Within r²SCAN, trigonal Sr3MgTa2O9 (P-3m1) is found to have a density of 6.84 g/cm³ and a cohesive energy of 6.55 eV/atom.

Within r²SCAN, AlTi2V2N3 (P63/mmc) is found to have a density of 5.14 g/cm³, an energy above competing phases of 11 meV/atom, a cohesive energy of 6.01 eV/atom and a states at Fermi level of 0.25 per eV per atom.

LuMnSi (Pnma) was studied in r²SCAN, where its density equals 8.00 g/cm³, its energy above competing phases equals -31 meV/atom, its cohesive energy equals 4.73 eV/atom and its states at Fermi level equals 0.69 per eV per atom.

tetragonal LaNiGe3 (I4mm) was studied in r²SCAN, where its density equals 7.34 g/cm³, its energy above competing phases equals 12 meV/atom, its cohesive energy equals 4.68 eV/atom and its states at Fermi level equals 0.22 per eV per atom.

cubic Mn3GaC (Pm-3m) was studied in r²SCAN, where its density equals 6.50 g/cm³, its energy above competing phases equals -5 meV/atom, its cohesive energy equals 4.19 eV/atom and its states at Fermi level equals 0.46 per eV per atom.

Within r2SCAN+U, rhombohedral BaNi2(AsO4)2 (R-3) is found to have a density of 5.26 g/cm³ and an energy above competing phases of -30 meV/atom.

Within r²SCAN, ilmenite-type NaNbO3 is found to have a density of 4.25 g/cm³, an energy above competing phases of -49 meV/atom and a cohesive energy of 5.95 eV/atom. As measured, NaNbO3 (Pbcm) has a density of 4.57 g/cm³ (theoretical (X-ray) density).

Within r²SCAN, orthorhombic AgSn2Te3 (Immm) is found to have a density of 6.90 g/cm³, an energy above competing phases of 15 meV/atom, a cohesive energy of 2.90 eV/atom and a states at Fermi level of 0.36 per eV per atom.

Within r²SCAN, EuGe2-type CaSi2 (P-3m1) is found to have a density of 2.49 g/cm³, an energy above competing phases of 20 meV/atom, a cohesive energy of 4.22 eV/atom and a states at Fermi level of 0.16 per eV per atom. When CaSi2 (R-3m) is measured, the density is 2.5 g/cm³ (298 K).

Within r²SCAN, Ti2CN (R-3m) is found to have a density of 5.16 g/cm³, an energy above competing phases of 8 meV/atom, a cohesive energy of 6.94 eV/atom and a states at Fermi level of 0.33 per eV per atom.

Within r²SCAN, tetragonal Cu2BeSnS4 (I-42m) is found to have a density of 4.34 g/cm³, an energy above competing phases of 26 meV/atom and a cohesive energy of 3.93 eV/atom.

Within r²SCAN, cubic ZrAuIn (F-43m) is found to have a density of 9.90 g/cm³, an energy above competing phases of -75 meV/atom and a cohesive energy of 4.45 eV/atom.

triclinic Na2H4Te2O7 (P-1) was studied in r²SCAN, where its density equals 3.56 g/cm³, its energy above competing phases equals -10 meV/atom and its cohesive energy equals 3.69 eV/atom.

Within r2SCAN+rVV10, tetragonal LaPd5Sb (P4/mmm) is found to have a density of 10.06 g/cm³, an energy above competing phases of 75 meV/atom, a cohesive energy of 4.81 eV/atom and a states at Fermi level of 0.35 per eV per atom.

Within r2SCAN+rVV10, Al4SiC4 (Pnma) is found to have a density of 3.05 g/cm³, an energy above competing phases of 33 meV/atom and a cohesive energy of 5.84 eV/atom. In experiments on Al4SiC4 (hexagonal, P63mc), the density is 3.03 g/cm³.

Within OFR2, tetragonal Mn2Si (I4/mmm) is found to have a density of 7.32 g/cm³ and a states at Fermi level of 0.63 per eV per atom. Experimentally, Mn2Si (phase not stated) has a density of 6.2 g/cm³ (288 K).

Within r²SCAN, monoclinic MnFeGe2 (P21) is found to have a density of 7.78 g/cm³, an energy above competing phases of 136 meV/atom, a cohesive energy of 3.89 eV/atom and a states at Fermi level of 0.45 per eV per atom.

orthorhombic CuBSeS (I212121) was studied in r²SCAN, where its density equals 4.99 g/cm³, its energy above competing phases equals 37 meV/atom and its cohesive energy equals 4.20 eV/atom.

Within r²SCAN, Cu2CdSnSe3S (Cm) is found to have a density of 5.50 g/cm³, an energy above competing phases of 13 meV/atom and a cohesive energy of 3.30 eV/atom.

Within r2SCAN+rVV10, Tl2SnSb2Se6 (P-3) is found to have a density of 6.29 g/cm³, an energy above competing phases of 18 meV/atom and a cohesive energy of 3.09 eV/atom.

orthorhombic Sr3Ni2O5 (Cmcm) (non-spin-polarized) was studied in r²SCAN, where its density equals 5.48 g/cm³ and its cohesive energy equals 5.13 eV/atom.

Within r²SCAN, Hf3ZrC4 (Pm-3m) is found to have a density of 11.08 g/cm³, an energy above competing phases of 4 meV/atom, a cohesive energy of 7.97 eV/atom and a states at Fermi level of 0.12 per eV per atom.

Within r²SCAN, tetragonal WFe14Al (P4/mmm) is found to have a density of 8.57 g/cm³, an energy above competing phases of 37 meV/atom, a cohesive energy of 4.82 eV/atom and a states at Fermi level of 0.51 per eV per atom.

Within r2SCAN+U, NiO (Fm-3m) is found to have a density of 6.78 g/cm³ and an energy above competing phases of -93 meV/atom. As measured, NiO (Fm-3m) has a density of 6.72 g/cm³ (fcc).